First-principles data

[DFT-PBE] gamma-Nb5Si3, neutral niobium monovacancy (8-fold site), 32-atom simulation cell, Nb-rich chemical potentials: defect formation energy = 2.27 eV
[DFT-PBEsol] Bi2Li3Y in P-3m1, #164, (10-10) face, film thickness 16.1 Å (remark: doubtful): density of states N(E) averaged over approximately E_F ± 0.2 eV = 0.110 states/eV per atom
[BLYP] O6RuSr2Zr in I4/m, #87: density of states N(E) averaged over approximately E_F ± 0.4 eV = 0.310 states/eV per atom, spin polarization ratio near the Fermi energy = -78.40 %, maximum site-projected spin moment = 1.349 Bohr magnetons
[SevenNet-0+D3(BJ) (machine-learned potential)] cubic OSZr, (001) face, film thickness 5.6 Å: specific surface energy = 1.57 J/m2
[DFT-PBEsol] Si2CGe in P63mc, neutral Ge-on-C antisite, 32-atom cell: mean outward displacement of first-shell atoms from the defect site = 0.287 Å, maximum atomic displacement in the host lattice = 0.393 Å
[PET-OMat-S (machine-learned potential)] ordered Hf0.9Zr0.1 in P-6m2, #187, neutral hafnium monovacancy (site 5 of 5), 40-atom simulation cell, Zr-rich chemical potentials: defect formation energy = 2.34 eV
[DFT-PBEsol] Ba4Sr, (100) film, about 11 Å thick ({210} on the underlying cubic axes): density of states N(E) averaged over approximately E_F ± 0.2 eV = 1.363 states/eV per atom
[SCAN] Al3As2Sb in P3m1: theoretical direct band gap = 1.070 eV
[DFT-HSE06] ThTe3 in P21/m, sheet, 1 layer: E_vac − E_VBM = 5.96 eV
[DFT-PBE] FeS, two-dimensional (2D) nanosheet: work function φ = 4.84 eV
[DFT-PBE] HgMg3O6Zn2 in C2, #5, (100) face, film thickness 14.7 Å: E_vac − E_CBM = 4.74 eV
[HSE06@PBE] BiI6Y in R3, #146, two-dimensional (2D) nanosheet, 2L: E_vac − E_CBM = 3.20 eV